Computed values

| formula | case | theory | remark | electron impact energy at maximum σ_ion [eV] |
|---|---|---|---|---|
| gaseous Zn(OH)(iPr-amd) | name: (N,N'-diisopropylacetamidinato)(hydroxo)zinc | binary-encounter-Bethe (BEB) theory on G0W0 levels//ωB97X-D3(BJ) | not checked against measurements | 80 |
| gaseous CH3F | name: fluoromethane | binary-encounter-Bethe (BEB) theory on G0W0 levels//ωB97X-D3(BJ) | not checked against measurements | 96 |
| gaseous Se(SiMe3)F | name: fluoro(trimethylsilyl)selenium | binary-encounter-Bethe (BEB) theory on G0W0 levels//ωB97X-D3(BJ) | not checked against measurements | 72 |
| gaseous ZnEt2(NH3) | name: amminediethylzinc | binary-encounter-Bethe (BEB) theory on G0W0 levels//ωB97X-D3(BJ) | not checked against measurements | 76 |
| gaseous InF2I | name: difluoroiodoindium | binary-encounter-Bethe (BEB) theory on G0W0 levels//ωB97X-D3(BJ) | not checked against measurements | 83 |